crystal; space group; theory; resistivity at 300 K [μΩ cm]; lab value
dinickel silicide; P-62m, no. 189; DFT (r2SCAN); 13.3; Ni2Si (orthorhombic, Pnma): resistivity = 25 μΩ cm (approximate)